Within DFT (r2SCAN), Cs2CaMgAs2 (P-4m2) (remark: doubtful) is found to have a direction-averaged hole mass m_h (harmonic mean) of 1.900 m0.
Within vdW-DF3-opt2, intermetallic YPb2 (Cmcm) is found to have a computed electronic band gap of 0.00 eV.
Within DFT-PBEsol, intermetallic Ti3WPd2 (Cmmm) (at p = 3 GPa) is found to have a mean atomic volume of 15.0 Å³/atom.
the lithium thallium zirconium fluoride LiTlZrF6 (P312) (+1.5% biaxial strain parallel to (0001)) was studied in hybrid DFT (HSE06), where its computed electronic band gap equals 6.78 eV.
ordered Mg0.25Cd0.75Te (P3m1) (constrained to the MgZn3Te4 lattice) was studied in DFT (r2SCAN), where its mean distance to the closest neighbouring atom equals 2.679 angstrom and its average of the 4 shortest interatomic distances from the Cd site equals 2.699 angstrom.
Within PET-OMat-S (machine-learned potential), the silver gold telluride Ag3AuTe2 (R32) is found to have a c11 of 62.78 GPa, a c12 of 44.06 GPa, a c13 of 17.72 GPa, a c33 of 46.63 GPa and a c44 of 0.43 GPa.
Within r²SCAN+rVV10, HfNiGe (P63mc) is found to have a mean atomic volume of 15.3 Å³/atom.
B2PSb (R3m) (biaxially strained by +4.5% in the (0001) plane, cell otherwise fixed) was studied in DFT (r2SCAN), where its mean distance to the closest neighbouring atom equals 2.083 angstrom, its min. P–1NN distance equals 1.951 angstrom and its maximum first-shell P–neighbour separation r_max equals 2.182 angstrom.
ordered ScSb0.2P0.8 (Immm) was studied in MACE-MPA-0 (machine-learned potential), where its formation energy per atom equals -1.33 eV atom⁻¹.
Within DFT-PBEsol, the cesium gallium fluoride Cs3GaF6 (P-1) is found to have a bulk modulus of 33 GPa.
Within WC, LaMnPb (P4/nmm) (remark: not the ground state) is found to have a net magnetic moment μ of 1.25 μB/atom.
Al4TeSeS2 (R3m) (at p = 4 GPa) was studied in PET-OMAD-S+D3(BJ) (machine-learned potential), where its mean atomic volume equals 21.3 Å³/atom.
intermetallic Sr5Mg (P-6m2) was studied in DFT (r2SCAN), where its product of resistivity and electron mean free path along the c direction equals 22.81 10⁻¹⁶ Ω m².
intermetallic TiTaNi2Al4 (Pmm2) (uniaxial [001] strain of -2%) was studied in PET-OMat-S (machine-learned potential) (remark: doubtful: it relaxed to a cell whose proportions differ from the given one's by over 8%), where its mean atomic volume equals 14.6 Å³/atom.
Within DFT-PBEsol, the lead tin fluoride Pb2SnF8 (C2/m) is found to have a shear modulus (VRH average) of 15.14 GPa, a Young's modulus (Voigt–Reuss–Hill average) of 41.09 GPa, a Voigt-Reuss-Hill Poisson ratio ν_VRH of 0.357, a polycrystalline longitudinal elastic wave velocity v_l of 3.304 km s⁻¹ and a v_t (polycrystal) of 1.559 km s⁻¹.
the indium aluminum gallium antimonide In3Al2GaSb6 (C2/m) was studied in hybrid DFT (HSE06) (remark: without LO-TO splitting), where its highest phonon wavenumber at q = 0 (without LO–TO splitting) equals 215 cm⁻¹.
Within DFT-PBEsol, HgZnTe2 (P-4m2) (+1.5% biaxial strain in the (001) plane) is found to have a lowest zone-center optical phonon frequency (negative if imaginary) of 35.23 cm⁻¹, an average κ_L at 300 K of 2.490 W/m·K, a κ_L (⊥ c, 300 K) of 2.801 W/m·K, a phonon thermal conductivity along the c-axis at 300 K of 1.866 W/m·K and an orientation-averaged phonon thermal conductivity at 300 K for isotopically pure material of 2.512 W/m·K.
Within HISS, the lanthanum copper antimonide LaCuSb (I4_1md) is found to have a mean density of states in a window of roughly ±0.2 eV centred on E_F of 0.517 states/eV per atom.
Within DFT-PBEsol, Ga2GeSe (I-42d) (at p = 4 GPa) is found to have a computed direct band gap of 0.688 eV.
ullmannite-type IrSbSe (P213) was studied in N12, where its mean atomic volume equals 19.5 Å³/atom.
the hafnium palladium silicide Hf2PdSi2 (Immm) was studied in PET-OMat-S (machine-learned potential) (remark: without LO-TO splitting), where its highest phonon wavenumber at q = 0 (without LO–TO splitting) equals 436 cm⁻¹.
intermetallic Co4Nb3V (I4/mmm) was studied in hybrid DFT (HSE06), where its mean atomic volume equals 13.1 Å³/atom.
Within HSE06+BSE, K2MgH3F (Immm) is found to have an exciton binding energy (lowest direct state) of 0.850 eV, an optical gap (lowest bright exciton) of 4.167 eV and a n at 589 nm including e–h interaction of 1.889.
Within DFT (LDA), Li2CdSiSe2Te2 (Fmm2) (remark: doubtful) is found to have an electron effective mass m* of 0.23 m0.